Computed values

Crystal	Case	Method	Remark	Initial-state Bader charge of Hf (no core hole) [e]	Bader charge of Hf with the core hole (hole charge included) [e]
a-HfO2 (6.7 OH/nm²)	surface Hf atom (bonded to 6 O, and to C of the adsorbate; 3.3 Å below the adsorbate-free surface's top heavy atom) beside intact adsorbed CO, coverage 0.84 per nm²	r2SCAN on r2SCAN+rVV10 geometries	one small patch, and a learned potential made the glass	2.61	2.75